First-principles data

Cr at the Σ17 (530)[001] symmetrical tilt grain boundary in body-centred cubic Mo (area per solute atom of 0.87 nm²) was studied in r²SCAN (remark: not checked against measurements), where its surface segregation energy from a substitutional site in bulk Mo, solute left at its as-cleaved site (negative if bound) equals -0.47 eV.